{"formula": "Cs2SnCdCl6", "sg": "P4/mmm", "case": "at 8 GPa", "xc": "DFT-LDA", "density of states N(E) averaged over approximately EF ± 0.2 eV [states/eV per atom]": 0.041}
{"formula": "YHg", "sg": "Pm-3m", "xc": "r²SCAN", "density of states N(E) averaged over approximately EF ± 0.2 eV [states/eV per atom]": 0.735, "mean carrier speed at the Fermi energy [10⁵ m/s]": 5.008}